Ba3Fe2ZnO9 (P-3m1, no. 164), K substitutional on Ba (K_Ba) (site 1 of 2), substituted fraction x = 1/6 by PBEsol (remark: doubtful: two programs disagree under PBEsol) => ΔE_sub 4.52 eV